{"compound": "reactant-side complex (gas-phase ligand exchange, ScBr₃ + In(CH₃)₃ → Sc(CH₃)Br₂ + In(CH₃)₂Br)", "system": "singlet spin state", "method": "ωB97M-V//ωB97X-D3(BJ)", "remark": "not checked against measurements", "H − H(separated reactants) at 298 K [kJ/mol]": -87.5}
{"compound": "fluorinated bixbyite Y2O3(111), with 3.1 bridging F per nm², after adsorbing 3.1 HF per nm²", "system": "removal of one surface atom as H2O(g), 1.94 nm² cell", "method": "rev-vdW-DF2//r2SCAN+rVV10", "remark": "not checked against measurements; a rebuilt layer, which a real surface needn't reach; an upper bound", "lowest-energy removal cost among the sites examined, any ligands taken off the surface [eV]": 1.57}
{"compound": "NH₂/NH-terminated β-Si₃N₄(0001) (6.0 and 6.0 nm⁻², respectively)", "system": "reaction Ta-N-H* + Ti(NMe2)4 → Ta-N-Ti(NMe2)3* + HNMe2 (next cycle's ligand exchange; following N-H* + TaCl5 → N-TaCl4* + HCl and then N-TaCl4* + NH3 → N-TaCl3(NH2)* + HCl and then N-TaCl3(NH2)* + NH3 → N-TaCl2(NH2)2* + HCl and then N-TaCl2(NH2)2* + NH3 → N-TaCl(NH2)3* + HCl and then N-TaCl(NH2)3* + NH3 → N-Ta(NH2)4* + HCl; the grafted Ta is bonded to one NH of the surface), calculated in a cell of 1.50 square nanometers", "method": "RPBE//r2SCAN+rVV10", "remark": "r2SCAN+rVV10 missed its lab check on barriers; a lower path may exist; other bonds change too", "energy barrier, largest rise from a minimum to a saddle point [eV]": 1.25, "energy of the transition state with respect to the infinitely separated reactants [eV]": 1.79, "E(TS) − E(adsorbed products) [eV]": 0.56, "overall energy barrier including desorption (largest rise from any state to a subsequent one) [eV]": 1.79}
{"compound": "BH₃* → BH₂* + H* on Mo(321) already carrying 7.2 × 10¹⁴ Cl adatoms/cm²", "system": "1.11 nm² of surface per periodic cell", "method": "RPBE//rev-vdW-DF2", "remark": "the layer rearranges into a higher form than its reference, and a lower one may exist; any barrier to entering the layer is left out; the top lies below the separated reactants or products", "apparent activation barrier, referenced to the gas-phase reactant [eV]": -1.58}
{"compound": "4H-silicon carbide", "system": "Fᵢ–Vac_Si, Si_k site, net magnetic moment 2 μB when the charge is -1 and 1 μB when it is -2", "method": "r²SCAN", "remark": "the spin is unsure; such values missed their lab check", "PL band width W(0 K) for hole capture by the -2 state [eV]": 0.34}
{"compound": "a-Al₂O₃/β-Ga₂O₃(2̄01)", "system": "O atom (bonded to 3 Ga at 1.89 to 1.93 Å; 2.5 Å from the defect's centre; 6.1 Å into the β-Ga2O3 from the other interface) at an O vacancy (charge +2; 6.0 Å into the β-Ga2O3 from the interface) in a stack", "method": "PBEsol ΔSCF on HSE06 geometries", "remark": "atoms' shifts narrowly missed their lab check; one small model of the interface; the glass has partly ordered", "ΔEB(O 1s) relative to the same atom in the defect-free system [eV]": 0.88, "O 1s ΔBE, initial-state part (with defect minus without, same atom) [eV]": 0.94, "screening part of the defect-induced O 1s core-level shift (same atom, with vs. without the defect) [eV]": -0.06}
{"compound": "W atom dissolved interstitially in amorphous HfAl₂O₅", "system": "q = +3, average of the lowest-energy sites of the cells", "method": "r²SCAN", "remark": "this method missed its lab check; a learned potential made the glass", "dNN of W [Å]": 1.85}
{"compound": "diamond cubic silicon", "system": "Nᵢ–Ge_Si, total spin moment of 1 μB in the 0 charge state and 0 μB in the -1 charge state, with a metastable structure in the -1 charge state", "method": "r2SCAN + one-dimensional multiphonon theory with HSE06 coupling", "remark": "one charge would lose its carrier to a band; such values missed their lab check badly, and real capture can be far faster", "direct MPE electron capture cross section at 300 K (initial charge 0) [cm²]": 2.9e-15}
{"compound": "Zn diffusion along the coincidence interface of Cu(111) with C-terminated 3C-SiC(-1-1-1)", "system": "matched at 13:9 surface cells, rotated by 13.9°, SiC strained by -1.4% and -1.4%", "method": "PBEsol", "remark": "the same calculation in r2SCAN missed its lab check; an idealized interface", "relative energy of substitutional Zn, referenced to the most stable Zn state there [eV]": 0.00, "energy of the Zn_Cu–V_Cu pair relative to the most stable Zn state there [eV]": 0.54}
{"compound": "a-In-Ga-O (cation ratio In:Ga = 3:1)", "system": "In atom (with a share of the trapped electrons; neighbours O at 2.23, 2.27, 2.32, 2.35 and 2.39 Å; nearest metal In at 2.86 Å; 1.78 Å from the defect) at an O vacancy with one H 3.2 Å away (charge -1; as H on metal; the missing O was bonded to 4 In; the metals nearest to the vacant site are In at 1.8 Å, In at 1.8 Å, In at 2.4 Å, In at 3.8 Å and In at 3.8 Å)", "method": "r2SCAN ΔSCF", "remark": "not checked against measurements; a learned potential made the glass; metals trap two of the electrons, and in HSE06 such forms are almost never as stable as charge +1; without the cell's charged background, about 0.2 eV higher per unit of positive charge", "EB(In 3d) − ⟨EB(In 3d, defect-free film)⟩ [eV]": -0.21}
{"compound": "periclase (magnesium oxide)", "system": "N_O center, total spin moment of 1 μB in the +2 charge state and 2 μB in the +1 charge state", "method": "r2SCAN + one-dimensional multiphonon theory with HSE06 coupling", "remark": "one charge is never the lowest (negative U); a lower electronic state was found; one vibration describes it poorly; one charge would lose its carrier to a band; from an extrapolated curve; other routes probably dominate; such values missed their lab check badly, and real capture can be far faster", "direct MPE electron capture cross section at 300 K (initial charge +2) [cm²]": 8.3e-15}
{"compound": "zircon (ZrSiO₄)", "system": "Hᵢ–Y_Zr, charge -1, spin 1/2, about C1 symmetry, nucleus: Si with 4 O at 1.59 to 1.68 Å, 3.9 Å from the atom with the most spin", "method": "HSE06", "remark": "this charge is never the stable one; the isotropic part lacks core polarization", "smallest-magnitude principal value of the ²⁹Si hyperfine tensor [MHz]": -6.12, "middle principal silicon-29 HFC value by magnitude [MHz]": -6.20, "largest-magnitude principal component of A(²⁹Si) [MHz]": -7.76}
{"compound": "a free-standing (001) film of 6 cation layers cut from antipolar orthorhombic (Pbca) HfO2", "system": "indexed on a 10.0 × 5.2 × 5.0 Å cell, bare, doped with 2 Gd for Hf and 1 O vacancy per 52 Å² cell, dopants in the middle layers", "method": "r2SCAN+rVV10", "remark": "not checked against measurements; the k-mesh can miss a band edge; 4f levels left out", "ionisation energy I measured to the upper of the slab's two vacuum levels [eV]": 7.08, "IP (surface with the lower vacuum level) [eV]": 5.93, "electron affinity of the surface with the higher vacuum level [eV]": 3.36, "electron affinity (EA) on the lower-vacuum-level side [eV]": 2.21, "computed bandgap energy (counting any surface states) [eV]": 3.7}
{"compound": "α-cristobalite SiO₂(101) surface with 2.4 OSi(CH3)3 and 2.4 OH groups per nm²", "system": "C atom (in a molecule with no bond to the surface; bonded to 3 H and C; C-C 1.53 Å) of intact adsorbed 2,2,6,6-tetramethyl-3,5-heptanedione (enol), areal coverage of 0.61 per square nanometer", "method": "HSE06 ΔSCF on r2SCAN+rVV10 geometries", "remark": "its lab check passed, but had no case like this; one of several forms of this termination", "EB(C 1s) (adsorbate-free surface E_vac = 0, calibrated to one experimental line) [eV]": 289.52}
{"compound": "a-Ga-Zn-O (cation ratio Ga:Zn = 1:1)", "system": "O atom (bonded to 2 Ga and 1 Zn; 3.97 Å from the defect) at an O vacancy holding one H (charge -1; as H on metal; the missing O was bonded to 2 Ga and 1 Zn; nearest metals Ga at 1.2 Å, Ga at 1.8 Å, Zn at 2.1 Å, Ga at 3.4 Å and Ga at 3.7 Å)", "method": "LAK on r2SCAN geometries", "remark": "such values missed their lab check; a learned potential made the glass; metals trap two of the electrons", "C_Q (e²qQ/h) of ¹⁷O [MHz]": 5.34}
{"compound": "theta-alumina", "space_group": "C2/m", "system": "F_O–F_O, charge-state-specific ground-state geometry", "method": "HSE06", "remark": "not checked against measurements", "acceptor ionization energy (0/-) [eV]": 6.18, "pressure coefficient of ε(0/-1) − EV [meV/GPa]": 18, "rate of change with pressure of EC − ET for the (0/-1) level [meV/GPa]": 27}